Mn3Ta5 (P4/mmm); Meep, on r²SCAN; wire-grid extinction ratio at 365 nm: 37.4 dB; wire-grid transmittance at 365 nm: 67 %
Pt5Mn2Ge (Pbam); Meep, on r²SCAN; wire-grid extinction ratio at 365 nm: 30.5 dB; wire-grid transmittance at 365 nm: 66 %
GaZr3O (Cmcm); Meep, on r²SCAN; wire-grid extinction ratio at 365 nm: 27.2 dB; wire-grid transmittance at 365 nm: 65 %
Fe5B2 (Cmmm); Meep, on r²SCAN+rVV10; wire-grid extinction ratio at 365 nm: 29.9 dB; wire-grid transmittance at 365 nm: 66 %
Sc3Te4 (R3m); Meep, on r²SCAN+rVV10; wire-grid extinction ratio at 365 nm: 20.0 dB; wire-grid transmittance at 365 nm: 67 %
GaPtO4 (I41md); Meep, on r²SCAN; wire-grid extinction ratio at 365 nm: 7.9 dB; wire-grid transmittance at 365 nm: 82 %
Cu5Pt7 (C2/m); Meep, on r²SCAN+rVV10; wire-grid extinction ratio at 365 nm: 23.8 dB; wire-grid transmittance at 365 nm: 67 %
Ag2TeSe2 (C2/m); Meep, on r²SCAN+rVV10; wire-grid extinction ratio at 365 nm: 23.2 dB; wire-grid transmittance at 365 nm: 65 %